We ran GGA-PBEsol on the (0 1 0) facet of AgAuPt2 [C2/m] (4.2 Å film) and found that its mean distance to the nearest neighbour is 2.692 Å, its distance between the film's outermost nuclei is 2.847 Å and its shortest distance between two atoms is 2.537 Å.

When the (110) surface of TiMoSi4 [F222] (6.1 Å film) is calculated with GGA-PBEsol, the density of states within about 0.2 eV of the Fermi level is 0.613 states/eV per atom.

We ran r²SCAN on Ga(Si) in MoSi [P213] (25% Ga) (remark: doubtful: the average over energy may be far from the value at the Fermi level itself, and can even change the other way) and found that its density of states within about 0.4 eV of the Fermi level is 0.526 states/eV per atom.

When V substituting for Ti in HfTiC2 [P4/mmm] (1 in 8) is calculated with GGA-PBEsol, the density of states within about 0.4 eV of the Fermi level is 0.190 states/eV per atom.

We ran GGA-PBE on the (10-10) surface of TaAl [R-3m] (5.1 Å film) and found that its surface energy is 1.82 J/m².

When δ-WC (under +0.5% of biaxial strain in the (0001) plane) is calculated with GGA-PBE, the lattice constant a is 2.939 Å and the lattice constant c is 2.845 Å. Experiment gives unstrained WC (WC type, P-6m2) a = 2.906, c = 2.837 Å.

When Zr3CN2 [Immm] is calculated with GGA-PBE, the volume is 12.5 Å³ per atom.

We ran PBE+D3(BJ) on the (100) surface of SnSiO4 [I-4] (5.3 Å film) and found that its electron affinity is 5.33 eV.

We ran GGA-PBEsol on the (0 0 1) facet of TaScO4 [C2/m] (6.5 Å film) and found that its mean distance to the nearest neighbour is 1.925 Å, its distance between the film's outermost nuclei is 4.819 Å and its shortest distance between two atoms is 1.821 Å.

When the (10-10) surface of Ni6AuCu2Sn3 [P-3m1] (3.6 Å film) is calculated with GGA-PBEsol, the surface energy is 1.66 J/m².

When a sheet of PtS2 [P-3m1] (2 layers) is calculated with HSE06, the ionization energy is 6.02 eV.

We ran GGA-PBEsol on NbTaC2 [P-6m2] and found that its density of states within about 0.2 eV of the Fermi level is 0.422 states/eV per atom and its mean Fermi velocity is 6.315 10⁵ m/s.

When In4GaAlSb6 [Pm] is calculated with r²SCAN, the lattice constant a is 7.874 Å, the lattice constant b is 4.539 Å and the lattice constant c is 11.12 Å.

We ran GGA-PBE on In3Ag3Mg2 [P-6m2] and found that its lattice constant a is 6.368 Å and its lattice constant c is 4.777 Å.

We ran GGA-PBE on the (1 1 0) facet of TiHf3C2N2 [P4mm] (11.4 Å film) and found that its density of states within about 0.2 eV of the Fermi level is 0.242 states/eV per atom.

When Ge(In) in a sheet of Ga3InSe4 (1 in 4) is calculated with r²SCAN (remark: doubtful: a missing or small moment may come from starting with too little spin, or none), the work function is 4.06 eV.

We ran PET-OMat-S (machine-learned potential) on InSc4N5 [R-3m] and found that its shear modulus (Hill average) is 124.4 GPa, its Young's modulus (Hill average) is 305.3 GPa, its elastic constant C11 is 376.7 GPa, its elastic constant C12 is 100.3 GPa, its elastic constant C13 is 88.23 GPa and its elastic constant C33 is 371.9 GPa.

When the (11-20) facet of SnGe2SeTe2 [P3m1] (6.3 Å film) is calculated with PET-OMAD-S (machine-learned potential), the surface energy is 0.49 J/m².

We ran GGA-PBE on the (11-20) facet of CaCN2 [R-3m] (3.7 Å film) and found that its ionization energy is 5.41 eV.

When Sn2SiGeO8 [P1] is calculated with GGA-PBE, the electron effective mass is 0.60 electron masses.

When V(Ru)[0] in Ru2LaSi2 [I4/mmm] (25-atom cell, from the pure elements) is calculated with rSCAN (remark: doubtful: it includes the strain energy of another functional's geometry), the formation energy is 2.68 eV.

When O(i)[0] in Al2CS [R3m] (28-atom cell, from the pure elements) is calculated with LDA (remark: doubtful: it includes the strain energy of another functional's geometry), the formation energy is -1.95 eV.

We ran LDA on L12-ordered Au3Ag and found that its computed band gap is 0.00 eV.

We ran SevenNet-0 (machine-learned potential) on V(K)[0] in Be2KBO3F2 [R32] (36-atom cell, from the pure elements) and found that its formation energy is 4.64 eV.